r2SCAN run on RhSi (space group P213), B20 structure, in shear on (001) along [110], other stresses relaxed finished: distance between the Rh-Rh neighbours that the load stretches most (at 17.5% shear strain) = 3.190 Å, distance between the Rh-Rh neighbours that the load stretches most (at 20.1% shear strain) = 3.269 Å, distance between the Rh-Rh neighbours that the load stretches most (at 21% shear strain) = 3.306 Å, distance between the Rh-Rh neighbours that the load stretches most (at 21.9% shear strain) = 3.355 Å, distance between the Rh-Rh neighbours that the load stretches most (at 22.8% shear strain) = 3.407 Å, distance between the Rh-Rh neighbours that the load stretches most (at 24.5% shear strain) = 3.527 Å
r2SCAN run on Rh2Si (space group Pnma), Co2Si-type structure, axes b < a < c, in tension along [010], other stresses relaxed (remark: past the first instability in r2SCAN) finished: distance between the Rh-Rh neighbours that the load stretches most (at 12.5% tensile strain) = 3.062 Å, distance between the Rh-Rh neighbours that the load stretches most (at 15% tensile strain) = 3.139 Å, distance between the Rh-Rh neighbours that the load stretches most (at 17.5% tensile strain) = 3.241 Å, distance between the Rh-Rh neighbours that the load stretches most (at 18.2% tensile strain) = 3.280 Å, distance between the Rh-Rh neighbours that the load stretches most (at 18.8% tensile strain) = 3.324 Å, distance between the Rh-Rh neighbours that the load stretches most (at 19.4% tensile strain) = 3.367 Å